Relaxed structures from a DFT study of interstitial O near the interface of orthorhombic HfO2(100) on amorphous SiO2

They can include metastable forms and reference structures, such as a clean host or a free molecule. Learned potentials proposed many of the starting structures, and made any amorphous part.

A periodic cell (Hf50O175Si37, charge +2, net moment 2 μB), relaxed in r2SCAN:
262
Lattice="11.2608 0 0 0.0512 11.2991 0 0 0 25.829" pbc="T T T"
O 2.811 6.003 0.048
O 11.134 10.227 0.022
O 6.702 1.092 0.136
O 4.696 7.779 0.207
O 9.26 1.914 0.304
O 0.319 6.748 0.291
O 7.128 8.819 0.292
O 2.43 10.85 0.348
O 4.832 4.191 0.438
Hf 9.052 4.118 0.943
Hf 1.042 4.935 0.948
Hf 2.408 1.841 0.953
Hf 4.575 5.964 1.219
Hf 11.261 8.568 1.16
Hf 5.861 2.818 1.338
Hf 3.628 9.506 1.35
Hf 6.824 10.724 1.255
Hf 10.428 0.612 1.424
Hf 8.18 7.391 1.388
O 8.763 10.688 1.728
O 4.228 1.58 1.802
O 10.849 3.689 1.849
O 6.501 6.212 1.839
O 1.93 8.413 1.752
O 7.667 3.329 2.407
O 2.01 3.397 2.438
O 0.963 1.084 2.46
O 9.901 7.906 2.533
O 5.369 10.088 2.473
O 3.216 5.579 2.59
O 8.83 5.605 2.564
O 6.486 1.038 2.711
O 4.172 7.913 2.714
O 11.018 10.185 2.653
O 0.721 6.132 2.912
O 7.498 8.603 3.025
O 3.051 10.68 3.034
O 9.777 1.606 3.115
O 5.297 3.945 3.063
Hf 0.267 2.842 3.613
Hf 7.019 5.093 3.623
Hf 2.413 7.289 3.591
Hf 4.669 0.568 3.663
Hf 9.252 9.66 3.697
Hf 7.937 1.823 4.003
Hf 3.421 4.062 3.977
Hf 10.258 6.291 3.992
Hf 5.67 8.553 4.017
Hf 1.247 10.863 3.987
O 1.266 8.757 4.447
O 3.478 1.965 4.467
O 10.302 4.223 4.502
O 5.813 6.492 4.482
O 8.053 11.048 4.511
O 0.504 1.297 5.036
O 7.275 3.565 5.041
O 9.54 8.079 5.036
O 2.756 5.811 5.06
O 5.05 10.331 5.056
O 1.676 3.541 5.204
O 8.445 5.802 5.191
O 10.693 10.348 5.219
O 6.136 1.305 5.282
O 3.944 8.056 5.279
O 9.116 2.01 5.749
O 4.629 4.237 5.718
O 0.198 6.519 5.69
O 6.917 8.789 5.735
O 2.448 11.037 5.725
Hf 0.106 8.602 6.22
Hf 2.308 1.801 6.279
Hf 9.089 4.069 6.266
Hf 4.554 6.316 6.258
Hf 6.841 10.868 6.279
Hf 10.326 0.628 6.606
Hf 5.817 2.883 6.639
Hf 1.372 5.118 6.623
Hf 8.088 7.368 6.574
Hf 3.651 9.651 6.621
O 10.922 3.985 7.143
O 6.394 6.166 7.081
O 1.933 8.496 7.108
O 8.658 10.706 7.123
O 4.131 1.7 7.195
O 0.835 1.134 7.598
O 9.894 7.912 7.606
O 7.591 3.474 7.68
O 3.152 5.643 7.657
O 5.437 10.194 7.694
O 8.767 5.653 7.806
O 11.043 10.163 7.76
O 6.542 1.167 7.941
O 2.008 3.366 7.894
O 4.289 7.948 7.864
O 9.73 1.86 8.346
O 0.778 6.216 8.333
O 5.246 3.929 8.424
O 7.493 8.333 8.394
O 3.088 10.754 8.387
Hf 9.239 9.574 8.789
Hf 0.201 2.875 8.91
Hf 6.918 5.237 8.877
Hf 2.505 7.384 8.858
Hf 4.773 0.607 8.968
Hf 1.224 10.764 9.135
Hf 10.199 6.353 9.153
Hf 7.883 2.094 9.276
Hf 3.423 3.993 9.332
Hf 5.646 8.652 9.289
O 1.206 8.697 9.631
O 8.641 0.188 9.684
O 5.657 6.56 9.685
O 10.278 4.319 9.806
O 7.667 10.478 9.876
O 3.537 1.918 9.97
O 0.558 1.197 10.103
O 2.714 5.782 10.227
O 9.549 8.088 10.219
O 10.692 10.263 10.332
O 5.048 10.395 10.344
O 7.241 3.748 10.408
O 8.389 5.923 10.371
O 3.848 8.133 10.496
O 6.245 1.405 10.588
O 1.596 3.498 10.591
O 4.614 4.255 11.048
O 11.252 6.515 11.013
O 9.122 2.237 11.123
O 2.224 10.812 11.098
O 6.806 8.775 11.226
Hf 4.42 6.352 11.412
Hf 0.139 8.609 11.427
Hf 2.167 1.544 11.489
Hf 9.031 4.239 11.486
Hf 10.047 0.435 11.596
Hf 1.236 5.231 11.841
Hf 8.275 7.448 11.783
Hf 6.606 10.918 11.768
Hf 5.893 3.048 12.113
O 6.346 6.258 12.168
O 1.837 8.206 12.269
Hf 3.342 9.489 12.262
O 8.444 11.069 12.374
O 10.822 3.972 12.505
O 0.324 1.48 12.606
O 3.005 5.783 12.809
O 3.447 1.004 12.941
O 9.849 8.163 12.861
O 10.945 10.299 12.903
O 8.774 5.796 12.982
O 6.031 1.252 13.124
O 4.589 7.71 13.123
O 1.906 3.297 13.242
O 7.45 3.797 13.229
O 5.133 10.338 13.174
Si 0.301 2.867 13.415
O 7.203 8.315 13.449
Si 6.044 7.166 13.522
O 4.549 3.429 13.587
O 0.794 5.849 13.748
Si 4.727 0.515 13.821
Si 10.312 9.266 13.996
O 2.691 9.872 14.12
Si 7.826 5.133 14.151
Si 2.272 6.121 14.3
Si 3.164 3.519 14.379
O 6.55 6.085 14.641
O 0.319 8.695 14.792
O 10.987 2.661 14.854
O 2.568 7.445 15.139
Si 1.893 8.921 15.139
O 9.158 9.578 15.088
O 2.889 4.897 15.163
O 4.721 0.695 15.435
O 2.826 2.355 15.455
O 8.705 4.934 15.473
O 0.364 0.259 15.963
Si 11.009 1.728 16.177
Si 4.054 1.861 16.386
O 9.476 7.329 16.377
O 5.002 3.188 16.526
O 9.454 1.549 16.573
Si 9.186 8.917 16.596
Si 9.406 5.75 16.706
O 1.829 9.501 16.663
O 10.807 4.999 17.013
Si 0.588 10.423 17.136
O 0.556 2.581 17.282
O 7.454 3.1 17.267
O 7.764 9.138 17.386
O 10.439 9.618 17.366
Si 6.005 3.617 17.726
Si 8.644 2.182 17.819
O 3.628 1.437 17.891
Si 11.068 3.781 18.068
O 6.081 5.194 18.111
O 8.631 5.574 18.093
O 0.938 11.2 18.51
O 7.988 0.978 18.656
O 9.701 3.099 18.653
Si 7.056 8.914 18.859
O 5.533 2.799 19.037
Si 7.327 5.821 18.98
O 5.437 9.058 19.128
Si 4.236 1.888 19.346
O 0.746 4.286 19.251
O 7.308 7.389 19.28
O 1.285 6.894 19.648
Si 8.405 0.101 19.94
O 7.761 9.95 19.878
Si 0.321 10.907 19.975
O 10.036 11.257 19.989
O 4.717 0.574 20.126
O 0.505 9.336 20.228
Si 1.131 5.415 20.299
O 3.286 2.687 20.407
O 7.453 5.06 20.393
O 3.067 8.731 20.403
Si 1.553 8.19 20.591
Si 4.679 8.797 20.557
O 2.544 5.093 20.995
O 0.973 0.496 21.113
O 7.973 0.915 21.244
O 5.043 4.447 21.194
O 5.194 7.443 21.292
Si 3.552 3.933 21.44
O 11.279 5.499 21.489
Si 4.689 0.186 21.7
Si 6.563 4.644 21.669
O 5.071 9.917 21.666
O 1.164 7.772 22.129
O 7.169 3.279 22.256
O 3.258 0.423 22.356
Si 7.223 1.683 22.407
Si 1.689 0.675 22.529
O 5.742 1.06 22.559
Si 0.376 6.465 22.734
O 6.516 5.808 22.812
Si 5.443 7.019 22.829
O 3.426 3.658 23.046
O 1.41 2.143 23.157
O 4.032 6.58 23.506
O 10.332 6.717 23.64
O 1.225 10.884 23.636
O 1.516 5.813 23.693
O 8.097 1.43 23.756
O 6.019 8.237 23.758
Si 2.539 2.838 24.126
Si 2.699 6.655 24.399
O 2.266 8.222 24.78
O 3.334 1.726 24.975
Si 7.9 1.936 25.245
Si 10.117 6.424 25.232
Si 1.122 11.063 25.218
Si 5.741 8.731 25.25
O 1.889 3.556 25.504
O 10.607 4.763 25.5
O 7.393 3.432 25.612
O 5.143 10.182 25.691
O 0.594 1.231 25.767
O 8.576 5.89 25.794
O 9.627 7.984 25.821

A periodic cell (Hf50O175Si37, charge -1, net moment 1 μB), relaxed in r2SCAN:
262
Lattice="11.2608 0 0 0.0512 11.2991 0 0 0 25.829" pbc="T T T"
O 9.633 7.964 0.016
O 11.154 10.203 0.021
O 6.693 1.066 0.135
O 2.87 6.002 0.159
O 4.927 7.623 0.22
O 9.262 1.895 0.294
O 0.34 6.76 0.326
O 7.227 8.831 0.273
O 4.844 4.132 0.408
O 2.437 10.904 0.387
Hf 2.385 1.827 0.955
Hf 9.069 4.105 0.957
Hf 1.091 4.96 0.986
Hf 3.535 9.285 1.104
Hf 11.237 8.568 1.198
Hf 5.857 2.784 1.349
Hf 4.61 5.857 1.302
Hf 6.792 10.68 1.26
Hf 10.412 0.598 1.437
Hf 8.183 7.363 1.415
O 8.742 10.689 1.739
O 4.206 1.583 1.783
O 10.862 3.671 1.838
O 6.552 6.158 1.866
O 1.844 8.403 1.884
O 0.94 1.07 2.447
O 7.657 3.301 2.406
O 2.007 3.368 2.436
O 5.31 10.028 2.405
O 3.174 5.545 2.638
O 8.854 5.567 2.574
O 4.143 7.854 2.646
O 9.882 7.883 2.562
O 6.439 0.998 2.707
O 10.983 10.178 2.664
O 0.704 6.087 2.944
O 5.274 3.99 3.017
O 7.47 8.598 3.002
O 3.01 10.649 3.017
O 9.753 1.601 3.099
Hf 4.587 0.492 3.611
Hf 0.253 2.823 3.618
Hf 2.405 7.29 3.622
Hf 7.038 5.07 3.656
Hf 9.229 9.641 3.717
Hf 7.897 1.788 4.001
Hf 3.406 4.041 4.008
Hf 10.255 6.254 4.035
Hf 5.625 8.539 3.976
Hf 1.251 10.823 3.982
O 3.471 1.938 4.459
O 10.292 4.187 4.512
O 5.796 6.475 4.462
O 1.232 8.747 4.489
O 8.018 11.018 4.503
O 0.488 1.273 5.024
O 7.247 3.523 5.034
O 5.023 10.3 5.032
O 2.745 5.793 5.091
O 9.512 8.058 5.053
O 1.668 3.525 5.205
O 8.444 5.746 5.211
O 3.905 8.037 5.232
O 10.648 10.334 5.228
O 6.122 1.274 5.295
O 9.097 1.966 5.697
O 4.621 4.214 5.718
O 0.188 6.523 5.707
O 6.883 8.756 5.706
O 2.434 11.027 5.719
Hf 2.293 1.782 6.279
Hf 9.087 3.99 6.324
Hf 4.549 6.31 6.266
Hf 0.05 8.606 6.268
Hf 6.801 10.84 6.274
Hf 10.306 0.613 6.61
Hf 1.372 5.133 6.639
Hf 8.072 7.347 6.588
Hf 3.617 9.624 6.623
Hf 5.8 2.847 6.657
O 10.95 4.032 7.111
O 6.383 6.101 7.058
O 1.903 8.489 7.112
O 8.609 10.709 7.133
O 4.104 1.674 7.208
O 0.813 1.133 7.583
O 9.863 7.922 7.644
O 7.543 3.443 7.674
O 3.154 5.625 7.673
O 5.383 10.185 7.688
O 8.766 5.616 7.824
O 4.275 7.925 7.824
O 10.986 10.178 7.774
O 2.002 3.361 7.894
O 6.516 1.13 7.952
O 9.709 2.065 8.174
O 0.76 6.216 8.348
O 7.459 8.223 8.341
O 5.217 3.903 8.429
O 3.042 10.737 8.371
Hf 0.183 2.908 8.884
Hf 6.912 5.208 8.883
Hf 2.506 7.37 8.861
Hf 9.086 9.679 8.911
Hf 4.735 0.571 8.988
Hf 1.173 10.752 9.127
Hf 10.151 6.412 9.17
Hf 7.921 1.981 9.288
Hf 3.414 3.987 9.338
Hf 5.669 8.665 9.303
O 1.214 8.677 9.633
O 8.91 0.295 9.675
O 5.627 6.522 9.667
O 10.282 4.342 9.82
O 7.212 10.159 9.788
O 3.501 1.907 9.963
O 0.508 1.216 10.068
O 2.706 5.772 10.235
O 9.478 8.129 10.271
O 10.738 10.214 10.349
O 7.233 3.713 10.397
O 8.363 5.938 10.388
O 3.837 8.104 10.484
O 4.799 10.415 10.459
O 6.212 1.363 10.57
O 1.581 3.498 10.598
O 11.24 6.532 11.01
O 4.605 4.234 11.06
O 2.14 10.819 11.1
O 9.073 2.254 11.193
O 6.672 8.687 11.17
Hf 4.446 6.349 11.417
Hf 0.141 8.606 11.441
Hf 9.973 0.422 11.52
Hf 2.122 1.533 11.471
Hf 9.011 4.255 11.474
Hf 6.559 10.854 11.7
Hf 1.223 5.238 11.816
Hf 8.225 7.471 11.883
Hf 5.899 3.017 12.082
O 6.353 6.228 12.182
Hf 3.371 9.517 12.167
O 1.855 8.228 12.268
O 8.406 10.925 12.294
O 10.812 3.996 12.504
O 0.283 1.488 12.585
O 2.997 5.773 12.792
O 3.437 0.989 12.909
O 9.882 8.132 12.905
O 10.919 10.316 12.894
O 8.755 5.758 12.998
O 6.029 1.228 13.1
O 4.609 7.677 13.133
O 1.89 3.293 13.236
O 7.446 3.744 13.235
O 5.133 10.312 13.177
Si 0.28 2.871 13.387
O 4.544 3.399 13.584
Si 6.066 7.132 13.572
O 7.278 8.157 13.594
O 0.792 5.872 13.738
Si 4.72 0.498 13.784
Si 10.313 9.285 13.986
Si 7.783 5.091 14.146
O 2.72 9.896 14.084
Si 3.153 3.53 14.35
Si 2.276 6.141 14.271
O 6.444 5.925 14.643
O 0.329 8.753 14.81
O 10.999 2.698 14.854
O 2.886 4.91 15.143
O 2.561 7.461 15.13
Si 1.919 8.956 15.093
O 9.182 9.623 15.104
O 4.711 0.705 15.408
O 2.81 2.38 15.454
O 8.693 4.946 15.475
O 0.377 0.307 15.952
Si 11.022 1.772 16.173
Si 4.046 1.867 16.351
O 9.492 7.349 16.397
O 4.996 3.193 16.522
O 9.466 1.577 16.579
Si 9.211 8.942 16.587
O 1.864 9.548 16.632
Si 9.393 5.766 16.692
O 10.792 5.022 17.044
Si 0.614 10.454 17.102
O 0.543 2.621 17.308
O 7.448 3.108 17.267
O 7.792 9.149 17.406
O 10.466 9.648 17.363
Si 5.994 3.617 17.719
Si 8.639 2.193 17.818
O 3.629 1.435 17.865
Si 11.044 3.81 18.102
O 6.064 5.19 18.131
O 8.609 5.585 18.081
O 0.957 11.262 18.471
O 7.978 0.986 18.653
O 9.677 3.112 18.673
Si 7.072 8.915 18.868
O 5.531 2.783 19.024
Si 7.319 5.82 18.983
O 5.453 9.053 19.148
Si 4.228 1.876 19.323
O 0.671 4.309 19.331
O 7.31 7.388 19.294
O 1.26 6.893 19.671
Si 8.418 0.11 19.932
O 7.781 9.953 19.887
Si 0.339 10.937 19.926
O 10.051 11.291 19.95
O 4.705 0.558 20.104
O 0.516 9.356 20.092
O 3.277 2.674 20.386
O 7.457 5.061 20.396
Si 1.154 5.428 20.359
O 3.068 8.726 20.382
Si 1.534 8.224 20.561
Si 4.678 8.782 20.572
O 2.624 5.111 20.919
O 0.976 0.471 21.111
O 7.999 0.906 21.249
O 5.071 4.369 21.194
O 5.18 7.431 21.316
Si 3.56 3.917 21.427
O 0.167 5.509 21.645
Si 4.682 0.188 21.685
Si 6.576 4.626 21.676
O 5.066 9.918 21.666
O 1.078 7.917 22.089
O 7.222 3.272 22.247
O 3.255 0.439 22.334
Si 7.239 1.676 22.41
Si 1.684 0.675 22.536
O 5.743 1.077 22.516
O 6.498 5.782 22.812
Si 0.447 6.6 22.82
Si 5.45 7.022 22.868
O 3.376 3.679 23.024
O 1.393 2.152 23.131
O 4.07 6.676 23.615
O 1.232 10.888 23.64
O 10.348 6.753 23.669
O 6.15 8.224 23.724
O 8.084 1.402 23.764
O 1.609 6.18 23.842
Si 2.511 2.85 24.128
Si 2.814 6.94 24.644
O 3.307 1.724 24.944
O 2.645 8.469 25.134
Si 5.853 8.665 25.235
Si 1.138 11.052 25.232
Si 7.893 1.914 25.26
Si 10.14 6.419 25.261
O 1.871 3.568 25.49
O 10.636 4.775 25.512
O 7.401 3.414 25.607
O 5.181 10.09 25.618
O 0.575 1.221 25.749
O 8.59 5.872 25.798

A periodic cell (Hf50O175Si37, charge -1, net moment 1 μB), relaxed in r2SCAN:
262
Lattice="11.2608 0 0 0.0512 11.2991 0 0 0 25.829" pbc="T T T"
O 9.633 7.971 0.014
O 11.153 10.211 0.021
O 6.692 1.071 0.132
O 2.868 6.008 0.163
O 4.925 7.629 0.222
O 9.262 1.899 0.293
O 0.337 6.764 0.326
O 7.226 8.837 0.274
O 4.844 4.138 0.408
O 2.436 10.911 0.388
Hf 2.387 1.834 0.954
Hf 9.067 4.111 0.956
Hf 1.087 4.962 0.98
Hf 3.536 9.294 1.108
Hf 11.24 8.575 1.195
Hf 5.859 2.788 1.349
Hf 4.61 5.861 1.301
Hf 6.794 10.688 1.259
Hf 10.414 0.605 1.437
Hf 8.185 7.371 1.413
O 8.744 10.695 1.738
O 4.208 1.588 1.782
O 10.86 3.675 1.837
O 6.552 6.166 1.864
O 1.845 8.409 1.885
O 0.943 1.078 2.447
O 7.658 3.308 2.406
O 2.008 3.379 2.432
O 5.314 10.037 2.406
O 3.183 5.554 2.647
O 8.855 5.576 2.571
O 4.144 7.864 2.65
O 9.885 7.891 2.559
O 6.443 1.007 2.705
O 10.987 10.185 2.663
O 0.708 6.094 2.942
O 5.275 3.994 3.017
O 7.473 8.603 3.003
O 3.013 10.655 3.017
O 9.755 1.607 3.102
Hf 4.59 0.5 3.612
Hf 0.256 2.829 3.617
Hf 7.034 5.081 3.65
Hf 2.408 7.295 3.623
Hf 9.232 9.649 3.717
Hf 7.901 1.796 4.004
Hf 3.406 4.049 4.013
Hf 10.259 6.266 4.028
Hf 5.627 8.547 3.978
Hf 1.254 10.829 3.982
O 3.471 1.945 4.457
O 10.292 4.199 4.508
O 5.795 6.483 4.464
O 1.233 8.748 4.49
O 8.022 11.029 4.5
O 0.491 1.278 5.023
O 7.249 3.536 5.035
O 5.026 10.307 5.031
O 2.738 5.8 5.098
O 9.514 8.065 5.051
O 1.666 3.529 5.206
O 8.441 5.763 5.203
O 3.909 8.043 5.239
O 10.655 10.338 5.226
O 6.123 1.283 5.288
O 9.099 1.983 5.71
O 4.621 4.225 5.717
O 0.179 6.521 5.711
O 6.886 8.766 5.706
O 2.438 11.03 5.719
Hf 2.292 1.784 6.28
Hf 9.082 4.02 6.305
Hf 4.544 6.319 6.272
Hf 0.056 8.609 6.268
Hf 6.805 10.85 6.276
Hf 10.307 0.617 6.608
Hf 1.365 5.13 6.646
Hf 8.07 7.357 6.583
Hf 3.623 9.629 6.631
Hf 5.804 2.857 6.651
O 10.935 4.013 7.118
O 6.383 6.116 7.061
O 1.906 8.491 7.116
O 8.621 10.712 7.113
O 4.106 1.686 7.201
O 0.815 1.135 7.586
O 9.859 7.925 7.638
O 7.558 3.452 7.677
O 3.151 5.629 7.674
O 5.389 10.193 7.684
O 8.763 5.629 7.816
O 4.277 7.932 7.841
O 10.992 10.179 7.773
O 6.517 1.153 7.93
O 1.998 3.365 7.896
O 9.713 2.009 8.223
O 0.756 6.216 8.348
O 7.46 8.249 8.347
O 5.223 3.906 8.427
O 3.044 10.746 8.369
Hf 0.183 2.901 8.895
Hf 6.911 5.218 8.884
Hf 2.507 7.372 8.869
Hf 9.091 9.655 8.886
Hf 4.75 0.578 8.978
Hf 1.179 10.749 9.129
Hf 10.149 6.408 9.174
Hf 7.89 2.009 9.284
Hf 3.417 3.985 9.34
Hf 5.684 8.671 9.331
O 1.205 8.679 9.635
O 8.879 0.293 9.661
O 5.624 6.523 9.672
O 7.305 10.287 9.739
O 10.276 4.34 9.815
O 3.5 1.902 9.957
O 0.512 1.208 10.078
O 2.707 5.768 10.236
O 9.477 8.122 10.265
O 10.724 10.226 10.349
O 7.23 3.718 10.398
O 8.354 5.938 10.385
O 4.835 10.403 10.419
O 3.826 8.102 10.499
O 6.206 1.372 10.562
O 1.58 3.494 10.596
O 11.239 6.528 11.008
O 4.601 4.223 11.06
O 2.158 10.812 11.101
O 9.078 2.248 11.18
O 6.638 8.653 11.18
Hf 4.45 6.345 11.428
Hf 0.12 8.603 11.438
Hf 9.989 0.424 11.541
Hf 2.134 1.529 11.472
Hf 9.008 4.256 11.478
Hf 6.577 10.814 11.675
Hf 1.222 5.236 11.815
Hf 8.174 7.481 11.878
Hf 5.903 3.009 12.088
O 6.34 6.181 12.207
Hf 3.36 9.495 12.181
O 1.833 8.22 12.273
O 8.416 10.926 12.29
O 10.815 3.986 12.497
O 0.291 1.482 12.594
O 2.99 5.767 12.791
O 3.445 0.986 12.909
O 9.854 8.142 12.891
O 10.919 10.314 12.903
O 8.75 5.752 12.993
O 6.04 1.208 13.084
O 1.898 3.286 13.232
O 7.465 3.722 13.235
O 4.604 7.648 13.159
O 5.127 10.298 13.158
Si 0.287 2.871 13.388
O 4.553 3.389 13.588
Si 6.06 7.095 13.598
O 7.275 8.114 13.633
O 0.788 5.854 13.741
Si 4.733 0.486 13.771
Si 10.298 9.277 13.984
Si 7.792 5.075 14.147
O 2.709 9.879 14.09
Si 3.16 3.519 14.35
Si 2.272 6.128 14.273
O 6.442 5.881 14.662
O 0.312 8.737 14.806
O 11.009 2.705 14.856
O 2.89 4.899 15.142
O 2.544 7.447 15.138
Si 1.901 8.94 15.097
O 9.17 9.621 15.102
O 4.721 0.694 15.396
O 2.817 2.367 15.451
O 8.713 4.938 15.471
O 0.378 0.307 15.948
Si 11.028 1.775 16.171
Si 4.056 1.852 16.345
O 9.49 7.348 16.402
O 5.001 3.181 16.52
O 9.471 1.581 16.573
Si 9.2 8.94 16.586
O 1.845 9.537 16.634
Si 9.397 5.764 16.692
O 10.798 5.027 17.054
Si 0.601 10.454 17.101
O 0.548 2.623 17.308
O 7.451 3.103 17.266
O 7.782 9.145 17.405
O 10.451 9.655 17.361
Si 5.996 3.609 17.717
Si 8.645 2.19 17.814
O 3.638 1.42 17.86
Si 11.048 3.808 18.105
O 6.062 5.181 18.134
O 8.606 5.578 18.077
O 0.943 11.267 18.468
O 7.991 0.976 18.645
O 9.68 3.107 18.673
Si 7.068 8.911 18.868
O 5.536 2.771 19.022
Si 7.318 5.815 18.982
O 5.45 9.049 19.15
Si 4.231 1.867 19.319
O 0.673 4.301 19.338
O 7.308 7.384 19.293
O 1.261 6.887 19.672
Si 8.417 0.105 19.932
O 7.777 9.95 19.887
Si 0.337 10.933 19.927
O 10.05 11.281 19.973
O 4.704 0.552 20.106
O 0.52 9.352 20.079
O 3.28 2.67 20.378
O 7.46 5.06 20.398
Si 1.157 5.423 20.361
O 3.067 8.723 20.385
Si 1.534 8.221 20.558
Si 4.678 8.78 20.575
O 2.629 5.108 20.917
O 0.986 0.464 21.108
O 7.99 0.912 21.24
O 5.075 4.362 21.189
O 5.179 7.429 21.32
Si 3.564 3.911 21.421
O 0.172 5.506 21.649
Si 4.683 0.185 21.688
Si 6.578 4.626 21.677
O 5.065 9.915 21.67
O 1.072 7.92 22.086
O 3.257 0.438 22.34
O 7.222 3.273 22.254
Si 7.238 1.677 22.409
Si 1.686 0.674 22.535
O 5.743 1.077 22.518
O 6.495 5.779 22.814
Si 0.447 6.602 22.82
Si 5.449 7.021 22.871
O 3.378 3.676 23.019
O 1.393 2.152 23.128
O 4.069 6.678 23.621
O 1.231 10.891 23.641
O 10.347 6.756 23.667
O 6.15 8.223 23.727
O 8.086 1.401 23.762
O 1.608 6.187 23.845
Si 2.511 2.852 24.123
Si 2.812 6.946 24.648
O 3.307 1.728 24.943
O 2.642 8.475 25.138
Si 5.851 8.67 25.236
Si 1.138 11.059 25.232
Si 7.894 1.918 25.257
Si 10.138 6.425 25.259
O 1.871 3.573 25.484
O 10.634 4.779 25.509
O 7.402 3.418 25.604
O 5.18 10.096 25.618
O 0.575 1.228 25.749
O 8.589 5.879 25.797
